DFT results

According to r²SCAN, the (2-1-11) surface of Ba3Ti14N21 (space group P3) has a surface formation energy of 1.17 J m-2. According to r²SCAN, the (211) surface of BaRh2P4 (space group I4/mmm) has a surface formation energy of 0.72 J m-2.